Calculated properties

hydroxylated α-Al2O3(1-102), with 4.1 terminal OH and 4.1 bridging OH per nm², C atom (in C2H6Al; bonded to 3 H and Al) of reacted AlMe3 (split into C2H6Al (on Al and O) and CH3 (on Al)), coverage 0.82 per nm² by HSE06 ΔSCF on r2SCAN+rVV10 geometries (remark: its lab check passed, but had no case like this; other products may be lower) → C 1s core-level binding energy (CLBE, from the surface's pre-adsorption vacuum level, aligned to one measured peak) 288.51 eV